When BiSbTe3 in R3m, no. 160 is calculated with PBE+D3(BJ), the Voigt–Reuss–Hill shear modulus is 24.74 GPa, the polycrystalline Young's modulus (Hill) is 61.28 GPa, the elastic tensor component C11 is 78.30 GPa, the elastic tensor component C12 is 18.38 GPa, the elastic tensor component C13 is 27.64 GPa and the elastic tensor component C33 is 51.06 GPa.
We ran MACE-MPA-0 (machine-learned potential) on LaYGa2O6 in P4/mmm and found that its Voigt–Reuss–Hill shear modulus is 93.66 GPa, its polycrystalline Young's modulus (Hill) is 240.8 GPa, its elastic tensor component C11 is 305.9 GPa, its elastic tensor component C12 is 128.4 GPa, its elastic tensor component C13 is 124.5 GPa and its elastic tensor component C33 is 317.8 GPa.
We ran DFT-LDA on Ca3AsCl3 in Pm-3m, no. 221 and found that its Voigt–Reuss–Hill shear modulus is 29.86 GPa, its polycrystalline Young's modulus (Hill) is 73.48 GPa, its elastic tensor component C11 is 110.8 GPa, its elastic tensor component C12 is 12.68 GPa and its elastic tensor component C44 is 21.16 GPa.
When MgBaTe4 in P2_1/c, no. 14 is calculated with PET-OMAD-S (machine-learned potential), the Voigt–Reuss–Hill shear modulus is 9.96 GPa and the polycrystalline Young's modulus (Hill) is 27.02 GPa.